When TlSe-type KInS2 in I4/mcm is calculated with r2SCAN+SOC, the formation enthalpy is -1.16 eV per atom.

We ran r2SCAN+D3(BJ) on Sn3PtS8 in P-3m1 and found that its formation enthalpy is -0.59 eV per atom.

When Mn3Fe2Co2 in R-3m is calculated with MEAM (force field) (remark: without LO-TO splitting), the maximum zone-center phonon frequency (no LO-TO splitting) is 252 cm-1.

We ran DFT-PBEsol on Li3Lu3SeS5 in Cm and found that its calculated E_gap is 1.66 eV.

When Cd substituting for Bi in USbBi in P4/nmm (1 in 8) is calculated with MACE-MPA-0 (machine-learned potential), the substitution energy E_sub is 0.24 eV.

When a neutral vacant In site in LiCuIn2Se4 in I-42m (32-atom supercell) is calculated with r2SCAN+rVV10 (remark: doubtful: the moment doesn't fit the electron count, so bands are partly filled on this k-mesh), the total spin moment ms of the cell is 2.862 μB and the highest spin moment of any atom is 0.226 μB.

We ran vdW-DF3-opt2 on RbCuTe3 in C2/c (remark: doubtful: it includes the strain energy of another functional's geometry) and found that its formation enthalpy is -0.34 eV per atom.

We ran PET-MAD-S 1.6 (machine-learned potential) on rock-salt argentous fluoride and found that its formation enthalpy is -1.16 eV per atom. Experiment gives it a formation enthalpy of -204.6 kJ/mol, or -1.06 eV/atom (rock salt (B1), 298.15 K).

When a Zr-on-Mo substitution in strontium molybdate(VI) in C2/c (1 of 4 replaced) is calculated with PBEsol+SOC, the total spin moment ms of the cell is 1.999 μB, the highest spin moment of any atom is 0.540 μB and the largest orbital moment magnitude on any atom is 0.002 μB.

When Mn4Rh8AlSi3 in Pm-3m is calculated with SevenNet-0 (machine-learned potential), the volume per atom is 13.6 Å3/atom.

When a Ce-on-Ti substitution in tetragonal lead(II) titanate (12.5% Ce doping) is calculated with hybrid DFT (HSE06), the lattice parameter a is 3.851 Å, the lattice constant c is 4.750 Å, the average distance from the impurity site to the 5 nearest atoms is 2.169 Å and the volume change per atom is 3.777 %.

We ran r2SCAN+rVV10 on ScCr2W3 in Cm and found that its density of states within about 0.4 eV of the Fermi energy is 0.738 states/eV per atom and its energy of mixing ΔE_mix (reference states: ScCr5 and ScW5, both in space group C2/m) is -4.215 meV/atom.